Computed values

1. SbInF₆ (space group R-3): DFT-PBEsol bulk modulus K 9 GPa
2. CsTcF₆ (space group Fm-3m): SevenNet-0 (machine-learned potential) bulk modulus K 11 GPa
3. CuPt₃Al₈ (space group Pm-3m): MACE-MPA-0 (machine-learned potential) bulk modulus K 114 GPa
4. Hg2ZnSeTe2 (space group Imm2): DFT-PBEsol bulk modulus K 48 GPa
5. AgSn₄ (space group Ccce): DFT (r2SCAN) bulk modulus K 56 GPa
6. PbWO₃ (space group Pm-3m): PET-MAD-S 1.6 (machine-learned potential) bulk modulus K 205 GPa
7. ZnHfPtPd (space group F-43m): DFT-PBEsol bulk modulus K 184 GPa
8. ordered CdSe₀.₈Te₀.₂ (space group I4/mmm): PET-MAD-S 1.6 (machine-learned potential) bulk modulus K 59 GPa
9. K₄SnGeSe₂Te₂ (space group Pm): DFT-PBEsol bulk modulus K 16 GPa
10. NbMo3Pd8 (space group C2/m): PET-OMat-S (machine-learned potential) bulk modulus K 197 GPa
11. Pt₂CuAg₅ (space group I4/mmm): PET-OMAD-S (machine-learned potential) bulk modulus K 152 GPa
12. CdSnSeO₆ (space group P312): DFT (LDA) bulk modulus K 134 GPa
13. Al₄AsSe₃ (space group I4/mmm): SevenNet-0 (machine-learned potential) bulk modulus K 77 GPa
14. LuAlO₃ (space group Imma): DFT-PBEsol bulk modulus K 202 GPa
15. Au₇Cu (space group Fmmm): EAM (force field) bulk modulus K 165 GPa
16. Ca5MgSe6 (space group Cm): DFT-PBEsol bulk modulus K 36 GPa